Calculated properties

At the PBE0-D3(BJ) on r²SCAN+rVV10 geometries level, the reaction Ge-O + HF → Ge-F + H-O of one molecule with one Ge-O bond in GeO$_{2}$ in the amorphous state (one bond selected for low E$_{TS}$, r = 1.76 Å, CN(attacked Ge) = 4 O, CN(leaving O) = 2 Ge, θ(Ge–O–Ge) = 110°) (remark: not checked against measurements; a learned potential made the glass; other bonds change too) shows a pre-reactive complex energy relative to the separated reactants (free molecule and empty glass) of -0.54 eV.
According to r²SCAN on r²SCAN+rVV10 geometries, the reaction Si-Si + NH3 → Si-NH2 + H-Si of one molecule with one Si-Si bond in silicon (amorphous, hydrogenated, 10 at.% H, cell formula H$_{12}$Si$_{108}$) (for one 2.33 Å bond taken as typical, between an attacked Si with 4 Si nearest neighbours and a leaving Si with 4, at 98°, 99° and 102° to the bond) (remark: not checked against measurements; a learned potential made the glass; some cells of the glass have a lower form) has a pre-reactive complex energy relative to the separated reactants (free molecule and empty glass) of 0.12 eV.
At the r²SCAN+rVV10 level, the reaction Si-N + H2 → Si-H + H-N of one molecule with one Si-N bond in amorphous hydrogenated silicon nitride (SiN:H) with 20 atomic percent hydrogen (simulation cell Si$_{44}$N$_{62}$H$_{26}$) (for one representative 1.71 Å Si–N bond, attacked Si coordinated by 4 N, leaving N by 3 Si, at 117° and 126° to the breaking bond) (remark: not checked against measurements; the glass is a bond-switching model) shows a pre-reactive complex energy relative to the separated reactants (free molecule and empty glass) of 0.09 eV.
According to PBE0-D3(BJ) on r²SCAN+rVV10 geometries, the reaction Si-O + NH3 → Si-NH2 + H-O of one molecule with one Si-O bond in fluorosilicate glass (SiOF) with 7 atomic percent fluorine (model composition Si$_{36}$F$_{8}$O$_{68}$) (one bond picked for low TS energy, r = 1.61 Å, attacked Si coordination: 1 F + 3 O, leaving O coordination: 2 Si, angle at leaving atom: 135°) (remark: not checked against measurements; the glass is a bond-switching model; other bonds change too) has a pre-reactive complex energy relative to the separated reactants (free molecule and empty glass) of -0.42 eV.
At the PBE0-D3(BJ) on r²SCAN+rVV10 geometries level, the reaction Si-H + HCl → Si-Cl + H2 of one molecule with one Si-H bond in non-crystalline SiC hydrogenated to 42 at.% H (cell formula Si$_{40}$C$_{44}$H$_{60}$) (cleavage of one typical 1.51 Å bond between the attacked Si (bonded to 1 H, 3 C) and H (bonded to 1 Si)) (remark: not checked against measurements; the glass is a bond-switching model) shows a pre-reactive complex energy relative to the separated reactants (free molecule and empty glass) of 0.03 eV.
At the PBE0-D3(BJ) on r²SCAN+rVV10 geometries level, the reaction Si-N + H2O → Si-OH + H-N of one molecule with one Si-N bond in Si$_{2}$N$_{2}$O in the amorphous state (attack at Si bearing 1 O and 3 N, on one 1.87 Å bond picked for its low-lying product, the leaving N shared by 3 Si at 89° and 153° to the bond) (remark: not checked against measurements; a learned potential made the glass) shows a pre-reactive complex energy relative to the separated reactants (free molecule and empty glass) of -0.44 eV.
At the r²SCAN on r²SCAN+rVV10 geometries level, the reaction Si-N + HCl → Si-Cl + H-N of one molecule with one Si-N bond in amorphous SiCN:H with a hydrogen content of 39 at.% (simulation cell Si$_{36}$N$_{22}$C$_{28}$H$_{54}$) (one representative 1.77 Å bond, attacked Si coordinated by 3 N and 1 C, leaving N by 3 Si at 118° and 122° to that bond) (remark: not checked against measurements; the glass is a bond-switching model; the molecule is no longer intact at the start) shows a pre-reactive complex energy relative to the separated reactants (free molecule and empty glass) of -0.25 eV.
At the rev-vdW-DF2 on r²SCAN+rVV10 geometries level, the reaction Si-O + H2O → Si-OH + H-O of one molecule with one Si-O bond in Si$_{28}$B$_{6}$P$_{4}$O$_{75}$ glass (a borophosphosilicate with Si, B and P in the atomic proportions 14:3:2) (one bond selected for low E$_{TS}$, r = 1.62 Å, CN(attacked Si) = 4 O, CN(leaving O) = 2 Si, θ(Si–O–Si) = 144°) (remark: not checked against measurements; the glass is a bond-switching model) shows a pre-reactive complex energy relative to the separated reactants (free molecule and empty glass) of -0.43 eV.
At the r²SCAN+rVV10 level, the reaction Si-C + H2O → Si-OH + H-C of one molecule with one Si-C bond in amorphous SiBCN containing 8 atomic percent hydrogen (modeled as Si$_{28}$B$_{24}$N$_{54}$C$_{8}$H$_{10}$) (one representative site, d(Si–C) = 1.9 Å, attacked Si bound to 2 N + 2 C, leaving C to 2 B + 2 Si, ∠Si–C–X = 95°, 115°, 130°) (remark: not checked against measurements; the glass is a bond-switching model; this glass's gap and easiest reactions may be those of defects) shows a pre-reactive complex energy relative to the separated reactants (free molecule and empty glass) of -0.29 eV.
According to r²SCAN+rVV10, the reaction Hf-O + H2 → Hf-H + H-O of one molecule with one Hf-O bond in HfSiO$_{4}$ in the amorphous state (attack at the Hf of one HfO6 unit, on a typical 2.07 Å bond whose leaving O is linked to 1 Si and 2 Hf at 100° and 141° to it) (remark: not checked against measurements; a learned potential made the glass; the search is unsure in glasses with a metal) has a pre-reactive complex energy relative to the separated reactants (free molecule and empty glass) of 0.17 eV.
At the PBE0-D3(BJ) on r²SCAN+rVV10 geometries level, the reaction Si-O + HBr → Si-Br + H-O of one molecule with one Si-O bond in amorphous SiO2 (at one 1.62 Å bond picked as typical, with the attacked Si bonded to 4 O, and the leaving O to 2 Si at an angle of 128° to the bond) (remark: not checked against measurements; a learned potential made the glass) shows a pre-reactive complex energy relative to the separated reactants (free molecule and empty glass) of 0.65 eV.
At the rev-vdW-DF2 on r²SCAN+rVV10 geometries level, the reaction Si-O + H2O → Si-OH + H-O of one molecule with one Si-O bond in amorphous Si4O5N2 (at one 1.62 Å bond picked as typical, with the attacked Si bonded to 4 O, and the leaving O to 2 Si at an angle of 128° to the bond) (remark: not checked against measurements; a learned potential made the glass) shows a pre-reactive complex energy relative to the separated reactants (free molecule and empty glass) of -0.38 eV.
At the r²SCAN on r²SCAN+rVV10 geometries level, the reaction Si-O + H2S → Si-SH + H-O of one molecule with one Si-O bond in organosilicate glass (SiCOH) with two methyl groups to three Si (modelled as Si27C18O45H54) (at one 1.62 Å bond picked as typical, with the attacked Si bonded to 3 O and 1 C, and the leaving O to 2 Si at an angle of 150° to the bond) (remark: not checked against measurements; the glass is a bond-switching model) shows a pre-reactive complex energy relative to the separated reactants (free molecule and empty glass) of -0.08 eV.
According to r²SCAN+rVV10, the reaction Si-O + HF → Si-F + H-O of one molecule with one Si-O bond in Si$_{30}$C$_{10}$O$_{55}$H$_{30}$ model of organosilicate glass (SiCOH) with a methyl-to-silicon ratio of 1:3 (for one representative 1.6 Å Si–O bond, attacked Si coordinated by 4 O, leaving O by 2 Si, Si–O–Si angle 164°) (remark: not checked against measurements; the glass is a bond-switching model) has a pre-reactive complex energy relative to the separated reactants (free molecule and empty glass) of -0.48 eV.
At the rev-vdW-DF2 on r²SCAN+rVV10 geometries level, the reaction Si-Si + NH3 → Si-NH2 + H-Si of one molecule with one Si-Si bond in glassy SiO_x at x = 1.5 (Si$_{44}$O$_{66}$ structural model) (one scissile bond of 2.42 Å chosen for a low-energy transition state, 2 O and 2 Si around the attacked Si, 2 O and 2 Si around the leaving Si at 102°, 111° and 117° to the scissile bond) (remark: not checked against measurements; the glass is a bond-switching model) shows a pre-reactive complex energy relative to the separated reactants (free molecule and empty glass) of -0.20 eV.
At the PBE0-D3(BJ) on r²SCAN+rVV10 geometries level, the reaction Si-C + H2O → Si-OH + H-C of one molecule with one Si-C bond in H-free a-SiO_xC_y with 9 at.% C (cell composition Si$_{42}$C$_{10}$O$_{64}$) (local environment of one typical 1.89 Å bond: 3 O and 1 C around the attacked Si, 4 Si around the leaving C, whose remaining bonds make 107°, 114° and 117° with that bond) (remark: not checked against measurements; the glass is a bond-switching model) shows a pre-reactive complex energy relative to the separated reactants (free molecule and empty glass) of -0.03 eV.
According to PBE0-D3(BJ) on r²SCAN+rVV10 geometries, the reaction Si-CH3 + HCl → Si-Cl + CH4 of one molecule with one Si-CH3 bond in amorphous organosilicate dielectric (SiCOH) containing one -CH3 group per silicon atom (simulated as Si$_{22}$C$_{22}$O$_{33}$H$_{66}$) (one representative site, d(Si–C) = 1.84 Å, attacked Si bound to 3 O + 1 C, leaving C to 3 H + 1 Si, ∠Si–C–X = 109°, 112°, 112°) (remark: not checked against measurements; the glass is a bond-switching model) has a pre-reactive complex energy relative to the separated reactants (free molecule and empty glass) of -0.48 eV.
According to PBE0-D3(BJ) on r²SCAN+rVV10 geometries, the reaction Si-C + H2O → Si-OH + H-C of one molecule with one Si-C bond in amorphous SiOCN containing 11 atomic percent hydrogen (modeled as Si$_{40}$O$_{40}$N$_{18}$C$_{10}$H$_{14}$) (one representative 1.88 Å bond forming angles of 106°, 106° and 129° at C, with 2 O, 1 N and 1 C substituents on the attacked Si and 2 H and 2 Si on the leaving C) (remark: not checked against measurements; the glass is a bond-switching model) has a pre-reactive complex energy relative to the separated reactants (free molecule and empty glass) of -0.34 eV.
According to rev-vdW-DF2 on r²SCAN+rVV10 geometries, the reaction Si-O + HBr → Si-Br + H-O of one molecule with one Si-O bond in bridged organosilica glass (SiCOH) with 25% CH$_{2}$ and 75% O bridges (simulated as Si$_{32}$C$_{16}$O$_{48}$H$_{32}$) (for one representative 1.62 Å Si–O bond, attacked Si coordinated by 4 O, leaving O by 2 Si, Si–O–Si angle 136°) (remark: not checked against measurements; the glass is a bond-switching model) has a pre-reactive complex energy relative to the separated reactants (free molecule and empty glass) of 0.40 eV.
At the r²SCAN+rVV10 level, the reaction Zr-O + H2O → Zr-OH + H-O of one molecule with one Zr-O bond in ZrSiO$_{4}$ in the amorphous state (for one 2.09 Å Zr–O bond chosen for its low-energy transition state, attacked Zr coordinated by 5 O, leaving O by 3 Zr, Zr–O–Zr angles 98° and 149° to that bond) (remark: not checked against measurements; a learned potential made the glass; other bonds change too; the search is unsure in glasses with a metal) shows a pre-reactive complex energy relative to the separated reactants (free molecule and empty glass) of -1.40 eV.
According to PBE0-D3(BJ) on r²SCAN+rVV10 geometries, the reaction Si-O + H2 → Si-H + H-O of one molecule with one Si-O bond in amorphous SiO$_{2}$ (OH/Si = 1/6, modeled as Si$_{36}$O$_{75}$H$_{6}$) (site selected for a low-lying product state, Si–O distance 1.63 Å, first shell of 4 O for the attacked Si and 2 Si for the leaving O, Si–O–Si = 125°) (remark: not checked against measurements; the glass is a bond-switching model) has a pre-reactive complex energy relative to the separated reactants (free molecule and empty glass) of 0.19 eV.
At the PBE0-D3(BJ) on r²SCAN+rVV10 geometries level, the reaction Y-O + H2O → Y-OH + H-O of one molecule with one Y-O bond in amorphous Y2Si2O7 (at one 2.31 Å bond picked as typical, with the attacked Y bonded to 7 O, and the leaving O to 1 Si and 2 Y at angles of 87° and 127° to the bond) (remark: not checked against measurements; a learned potential made the glass; other bonds change too; the search is unsure in glasses with a metal) shows a pre-reactive complex energy relative to the separated reactants (free molecule and empty glass) of -0.19 eV.
According to r²SCAN on r²SCAN+rVV10 geometries, the reaction Si-O + H2O → Si-OH + H-O of one molecule with one Si-O bond in phosphosilicate glass (PSG) with P:Si = 1:8 (Si$_{32}$P$_{4}$O$_{74}$ model) (for one representative 1.6 Å Si–O bond, attacked Si coordinated by 4 O, leaving O by 2 Si, Si–O–Si angle 161°) (remark: not checked against measurements; the glass is a bond-switching model) has a pre-reactive complex energy relative to the separated reactants (free molecule and empty glass) of -0.25 eV.
According to PBE0-D3(BJ) on r²SCAN+rVV10 geometries, the reaction Ge-S + H2O → Ge-OH + H-S of one molecule with one Ge-S bond in amorphous GeS2 (at one 2.22 Å bond picked as typical, with the attacked Ge bonded to 4 S, and the leaving S to 2 Ge at an angle of 100° to the bond) (remark: not checked against measurements; a learned potential made the glass) has a pre-reactive complex energy relative to the separated reactants (free molecule and empty glass) of -0.28 eV.
According to r²SCAN on r²SCAN+rVV10 geometries, the reaction Si-N + H2O → Si-OH + H-N of one molecule with one Si-N bond in amorphous SiCN:H with a hydrogen content of 21 at.% (simulation cell Si$_{46}$N$_{32}$C$_{26}$H$_{28}$) (at one 1.79 Å bond picked for a low transition state and for a low product, with the attacked Si bonded to 1 H and 3 N, and the leaving N to 3 Si at angles of 89° and 120° to the bond) (remark: not checked against measurements; the glass is a bond-switching model; this glass's gap and easiest reactions may be those of defects) has a pre-reactive complex energy relative to the separated reactants (free molecule and empty glass) of -0.49 eV.
According to PBE0-D3(BJ) on r²SCAN+rVV10 geometries, the reaction Al-O + H2 → Al-H + H-O of one molecule with one Al-O bond in Al$_{2}$O$_{3}$ in the amorphous state (for one representative 1.78 Å Al–O bond, attacked Al coordinated by 5 O, leaving O by 3 Al, at 129° and 136° to the breaking bond) (remark: not checked against measurements; a learned potential made the glass; the search is unsure in glasses with a metal) has a pre-reactive complex energy relative to the separated reactants (free molecule and empty glass) of 0.22 eV.
According to r²SCAN on r²SCAN+rVV10 geometries, the reaction B-O + NH3 → B-NH2 + H-O of one molecule with one B-O bond in Si$_{30}$B$_{8}$O$_{72}$ glass (a borosilicate with cation ratio B:Si = 4:15) (at a representative 1.36 Å B–O bond, attacked B coordinated by 3 O, leaving O by 1 B and 1 Si, B–O–Si angle 145°) (remark: not checked against measurements; the glass is a bond-switching model; other bonds change too) has a pre-reactive complex energy relative to the separated reactants (free molecule and empty glass) of -0.81 eV.